Simulation summary

compound & system & method & remark & result \\
\hline
fluorine interfacial diffusion at the coincidence-lattice interface of Ir(111) against O-terminated SiO2 α-quartz (0001) & lattices matched 13:4 by surface cells, in-plane rotation 13.9°, SiO2 lattice strained to fit by -0.4% and -0.4% & DFT-PBEsol & the same calculation in r2SCAN missed its lab check; an idealized interface; metastable, as the host can rebuild around the defect; some host atoms leave their sites in the lowest form; the defect probably lies lower away from the interface & segregation energy from its most stable site in bulk Ir (negative if bound) -4.17 eV \\
one carbon atom introduced into the amorphous MoN structure & one cell, ground-state site, nearest neighbors Mo at 2.07, 2.10, 2.13, 2.17, 2.22 and 2.29 Å & DFT (r2SCAN) & a learned potential made the glass & vibrational frequency of C in the fixed host (lowest of three modes) 529 cm⁻¹; vibrational frequency of C in the fixed host (middle of three modes) 568 cm⁻¹; vibrational frequency of C in the fixed host (highest of three modes) 721 cm⁻¹ \\
m-ZrO2 & Ga on the Zr site (Ga_Zr), charge +1, spin 1, about C1 symmetry, nucleus: O with 3 Zr at 2.03 to 2.18 Å, 2.89 Å from the atom with the most spin & hybrid DFT (HSE06) & a lower, rearranged state exists & principal ¹⁷O hyperfine value (smallest in size) 0.00 MHz; principal ¹⁷O hyperfine value (middle in size) 0.16 MHz; principal ¹⁷O hyperfine value (largest in size) -7.09 MHz; core-polarization part of the isotropic ¹⁷O hyperfine coupling 1.92 MHz \\
gas-phase reaction [Ti(CF3)4]2 → 2 Ti(CF3)4 & - & a collision-limit estimate on r2SCAN-D4//PBE0-D3(BJ) & not checked against measurements; the functionals disagree widely; a species has a lower, rearranged form & log10 of an upper bound on the high-pressure rate constant in s⁻¹ (200 °C) 1.1; log10 of an upper bound on the high-pressure rate constant in s⁻¹ (300 °C) 4.6; log10 of an upper bound on the high-pressure rate constant in s⁻¹ (400 °C) 7.0 \\